We ran r2SCAN meta-GGA on BaMgAg<sub>2</sub>V<sub>2</sub>O<sub>8</sub> in P-3 (remark: doubtful) and found that its harmonic average of the effective mass of holes over crystal directions is 2.244 mₑ.
When InB<sub>2</sub>As<sub>3</sub> in I-4m2 is calculated with DFT (PBEsol), the mean atomic volume is 17.6 Å³ per atom.
When MgZn2S2Se in I-4m2 is calculated with PBE0, the calculated lowest direct bandgap is 3.773 eV.
We ran MACE-MPA-0 (machine-learned potential) on Sc3TiIr4 in P4/mmm (remark: doubtful: it relaxed to a cell whose proportions differ from the given one's by over 8%) and found that its mean atomic volume is 16.4 Å³ per atom.